Computed values

With transition-state theory on r2SCAN+rVV10, we obtain for the ligand transfer F* + SiHCl(CH3)2 → H* + SiFCl(CH3)2, which hands H to a top Si atom (originally bonded to 3 O and 1 F) on amorphous-phase SiO₂, θ(F) = 4.1 nm⁻² (periodic surface cell, 1.45 nm² in area) (remark: this method missed its lab check on barriers; one patch of a glass that a learned potential made; the surface is metastable, as it has a lower form) a log10 of the rate per vacant site in s⁻¹ for barrier crossing from the gas phase, 1 Torr and 150 °C of -16.6, a log10 of the rate per vacant site in s⁻¹ for barrier crossing from the gas phase, 1 Torr and 250 °C of -13.4, a log10 of the rate per vacant site in s⁻¹ for barrier crossing from the gas phase, 1 Torr and 350 °C of -11.1, a log10 of the surface reaction rate constant in s⁻¹ at 150 °C, from the adsorbed state of -10.0, a log10 of the surface reaction rate constant in s⁻¹ at 250 °C, from the adsorbed state of -5.8 and a log10 of the surface reaction rate constant in s⁻¹ at 350 °C, from the adsorbed state of -3.0.